{"compound": "diffusion of the pair of substitutional P and a vacancy on Cu sites along the Σ5 (310)[001] symmetric tilt grain boundary in θ-CuAl2", "method": "RPBE", "remark": "not checked against measurements; a path might leave an antisite behind; a lower path may exist", "migration barrier (along [1-30]) [eV]": 2.08, "migration barrier in the easiest direction minus the bulk's [eV]": 0.07, "migration barrier in the easiest direction minus the bulk's, plus the segregation energy [eV]": -0.49}
{"compound": "cubic TiN", "space_group": "Fm3̄m, no. 225", "system": "migration of the osmium interstitial", "method": "r2SCAN meta-GGA", "remark": "not checked against measurements", "migration barrier (in all three dimensions) [eV]": 0.89, "solution energy at the highest saddle (against bulk Os) [eV]": 11.94}
{"compound": "diffusion of the pair of substitutional Cl and a vacancy on Al sites along the Σ5 (310)[001] symmetric tilt grain boundary in CsCl-type IrAl", "method": "RPBE", "remark": "not checked against measurements", "migration barrier (along [001]) [eV]": 1.81, "migration barrier (along [1-30]) [eV]": 5.04, "migration barrier in the easiest direction minus the bulk's [eV]": -0.35, "migration barrier in the easiest direction minus the bulk's, plus the segregation energy [eV]": -2.38}
{"compound": "hexagonal WC", "space_group": "P6̄m2, no. 187", "system": "gallium diffusion by exchange with a vacancy, on C's site, paired with a vacancy of C", "method": "r2SCAN meta-GGA", "remark": "not checked against measurements; activation energies built on it missed their lab check", "migration barrier (within the (001) plane) [eV]": 3.51, "upper bound on the migration barrier (in all three dimensions) [eV]": 5.93, "top of the highest hop in which the guest moves (above the lowest guest-vacancy pair) [eV]": 2.10}
{"compound": "cubic NbC", "space_group": "Fm3̄m, no. 225", "system": "scandium diffusion by exchange with a vacancy, on Nb's site, paired with a vacancy of Nb", "method": "RPBE on r²SCAN geometries", "remark": "not checked against measurements; the ideal crystal is unstable in this method; activation energies built on it missed their lab check", "migration barrier (in all three dimensions) [eV]": 4.92, "top of the highest hop in which the guest moves (above the lowest guest-vacancy pair) [eV]": 4.18}
{"compound": "MoSi2", "space_group": "I4/mmm", "system": "Mo on Si's site paired with one Si vacancy", "method": "r2SCAN meta-GGA", "remark": "this method missed its lab check on diffusion in compounds; a lower path may exist; uses lower magnetic states in which it wasn't relaxed", "migration barrier (along c) [eV]": 3.23}
{"compound": "trigonal Ta₂C", "space_group": "P3̄m1, no. 164", "system": "migration of the indium interstitial", "method": "r2SCAN meta-GGA", "remark": "not checked against measurements", "migration barrier (within the (001) plane) [eV]": 3.28, "upper bound on the migration barrier (in all three dimensions) [eV]": 3.93, "solution energy at the highest saddle (against bulk In) [eV]": 12.35, "energy of the true interstitial above the lowest form, where it takes a host atom's site [eV]": 0.66, "migration barrier as a true interstitial, never resting on a host atom's site [eV]": 2.91}
{"compound": "tetragonal Ti₂CN", "space_group": "I4₁/amd, no. 141", "system": "bismuth–vacancy pair moving on the titanium sublattice, an ordered alloy", "method": "PBEsol on r²SCAN geometries", "remark": "not checked against measurements; activation energies built on it missed their lab check", "migration barrier (in all three dimensions) [eV]": 4.36}
{"compound": "tetragonal TiTaN₂", "space_group": "I4₁/amd, no. 141", "system": "tin–vacancy pair moving on the nitrogen sublattice, an ordered alloy", "method": "RPBE on r²SCAN geometries", "remark": "not checked against measurements; activation energies built on it missed their lab check", "migration barrier (along [010]) [eV]": 2.20, "upper bound on the migration barrier (in all three dimensions) [eV]": 2.26, "top of the highest hop in which the guest moves (above the lowest guest-vacancy pair) [eV]": 0.96}
{"compound": "hexagonal TaN", "space_group": "P6̄m2, no. 187", "system": "manganese diffusion by exchange with a vacancy, on N's site, paired with a vacancy of N", "method": "optB86b-vdW on r²SCAN geometries", "remark": "not checked against measurements; activation energies built on it missed their lab check", "migration barrier (within the (001) plane) [eV]": 3.77, "top of the highest hop in which the guest moves (above the lowest guest-vacancy pair) [eV]": 2.77}
{"compound": "orthorhombic RhSi", "space_group": "Pnma, no. 62", "system": "migration of the gallium interstitial, axes b < a < c", "method": "PBEsol on r²SCAN geometries", "remark": "not checked against measurements", "migration barrier (along [010]) [eV]": 0.56, "migration barrier (within the (100) plane) [eV]": 0.96, "migration barrier (in all three dimensions) [eV]": 1.74, "solution energy at the highest saddle (against bulk Ga) [eV]": 3.06, "energy of the true interstitial above the lowest form, where it takes a host atom's site [eV]": 0.51, "migration barrier as a true interstitial, never resting on a host atom's site [eV]": 1.68}
{"compound": "tetragonal IrO₂", "space_group": "P4₂/mnm, no. 136", "system": "tin diffusion by exchange with a vacancy, on Ir's site, paired with a vacancy of Ir", "method": "optB86b-vdW on r²SCAN geometries", "remark": "not checked against measurements; a structure wasn't relaxed in its final electronic state; activation energies built on it missed their lab check", "migration barrier (in all three dimensions) [eV]": 4.57, "top of the highest hop in which the guest moves (above the lowest guest-vacancy pair) [eV]": 3.04}
{"compound": "cubic RhAl", "space_group": "Pm3̄m, no. 221", "system": "copper diffusion by exchange with a vacancy, on Al's site, paired with a vacancy of Al", "method": "optB86b-vdW on r²SCAN geometries", "remark": "not checked against measurements; activation energies built on it missed their lab check", "migration barrier (in all three dimensions) [eV]": 2.23, "top of the highest hop in which the guest moves (above the lowest guest-vacancy pair) [eV]": 2.23}
{"compound": "diffusion of the pair of substitutional B and a vacancy on Si sites in bulk MnP-type NiSi", "method": "DFT (PBEsol)", "remark": "not checked against measurements", "migration barrier [eV]": 0.92}
{"compound": "hexagonal Os", "space_group": "P6₃/mmc, no. 194", "system": "potassium diffusion by exchange with a vacancy, on Os's site, paired with a vacancy of Os", "method": "optB86b-vdW on r²SCAN geometries", "remark": "not checked against measurements", "migration barrier (within the (001) plane) [eV]": 3.23, "upper bound on the migration barrier (in all three dimensions) [eV]": 3.36, "top of the highest hop in which the guest moves (above the lowest guest-vacancy pair) [eV]": 3.23, "solute-vacancy binding energy (positive if they attract) [eV]": 1.56}
{"compound": "HfC", "space_group": "Fm-3m", "system": "Al migration by the interstitial mechanism", "method": "RPBE on r²SCAN geometries", "remark": "not checked against measurements", "migration barrier (in all three dimensions) [eV]": 2.08, "solution energy at the highest saddle (against bulk Al) [eV]": 8.26}
{"compound": "diffusion of the interstitial O along the (011) twin boundary in C54 TiSi2", "system": "with a the shortest axis and c the longest", "method": "DFT (PBEsol)", "remark": "not checked against measurements", "migration barrier (along [100]) [eV]": 0.92, "migration barrier (along [01-1]) [eV]": 0.68, "migration barrier in the easiest direction minus the bulk's [eV]": 0.32, "migration barrier in the easiest direction minus the bulk's, plus the segregation energy [eV]": -0.41}
{"compound": "monoclinic ZrO2", "space_group": "P21/c", "system": "F migration by the vacancy mechanism, path: the lowest for long-range travel within one plane, on O's site, paired with a vacancy of O, charge +1", "method": "DD-r²SCAN", "remark": "not checked against measurements", "migration barrier [eV]": 2.70}
{"compound": "hexagonal TaB₂", "space_group": "P6/mmm, no. 191", "system": "migration of the magnesium interstitial", "method": "optB86b-vdW on r²SCAN geometries", "remark": "not checked against measurements", "migration barrier (within the (001) plane) [eV]": 3.08, "upper bound on the migration barrier (in all three dimensions) [eV]": 3.39, "solution energy at the highest saddle (against bulk Mg) [eV]": 12.54, "energy of the true interstitial above the lowest form, where it takes a host atom's site [eV]": 2.57, "migration barrier as a true interstitial, never resting on a host atom's site [eV]": 0.51}
{"compound": "Ti", "space_group": "P63/mmc", "system": "Sb migration by the vacancy mechanism, on Ti's site, paired with a vacancy of Ti", "method": "PBEsol on r²SCAN geometries", "remark": "not checked against measurements", "migration barrier (within the (001) plane) [eV]": 0.70, "upper bound on the migration barrier (in all three dimensions) [eV]": 0.99, "top of the highest hop in which the guest moves (above the lowest guest-vacancy pair) [eV]": 0.70, "solute-vacancy binding energy (positive if they attract) [eV]": 0.25}
{"compound": "Rh", "space_group": "Fm-3m", "system": "Cd migration by the vacancy mechanism, on Rh's site, paired with a vacancy of Rh", "method": "RPBE on r²SCAN geometries", "remark": "not checked against measurements", "migration barrier (in all three dimensions) [eV]": 1.71, "top of the highest hop in which the guest moves (above the lowest guest-vacancy pair) [eV]": 0.78, "solute-vacancy binding energy (positive if they attract) [eV]": 0.28}
{"compound": "cubic Ag", "space_group": "Fm3̄m, no. 225", "system": "silver vacancy diffusion, self-diffusion", "method": "r2SCAN meta-GGA", "remark": "not checked against measurements", "migration barrier (in all three dimensions) [eV]": 0.61}
{"compound": "tetragonal Ta₄N₅", "space_group": "I4/m, no. 87", "system": "migration of the iridium interstitial", "method": "optB86b-vdW on r²SCAN geometries", "remark": "not checked against measurements", "migration barrier (along [001]) [eV]": 4.60, "upper bound on the migration barrier (in all three dimensions) [eV]": 4.67, "solution energy at the highest saddle (against bulk Ir) [eV]": 8.85}
{"compound": "NbB2", "space_group": "P6/mmm", "system": "In migration by the vacancy mechanism, on Nb's site, paired with a vacancy of Nb", "method": "PBEsol on r²SCAN geometries", "remark": "not checked against measurements; activation energies built on it missed their lab check", "migration barrier (within the (001) plane) [eV]": 5.88, "upper bound on the migration barrier (in all three dimensions) [eV]": 8.52, "top of the highest hop in which the guest moves (above the lowest guest-vacancy pair) [eV]": 0.93}